Calculations on a (101) film of V5W4Ru (about 9 Å thick ({510} on the underlying cubic axes), with Cr for the outermost V) with r2SCAN yield a density of states within about 0.2 eV of the Fermi level of 0.845 states/eV per atom, a spin polarisation near the Fermi level of 6.78 % and a largest spin moment on one atom of 1.169 μB.